DFT results

Calculations on LaRuGa in Pnma with r²SCAN yield an electrons per atom (filled shells, Ga 4s) of 1.1, a band centre from the Fermi level (filled shells, Ga 4s) of -6.55 eV, an electrons per atom (filled shells, Ga 4p) of 1.9 and a band centre from the Fermi level (filled shells, Ga 4p) of -2.40 eV.